{"formula": "Be2SnGeAs4", "sg": "I-4, tetragonal", "case": "+2% (001) biaxial strain, out-of-plane dimension fixed", "xc": "PET-OMat-S (machine-learned potential)", "lowest optical phonon frequency at Γ (imaginary shown as negative) [1/cm]": 88.19}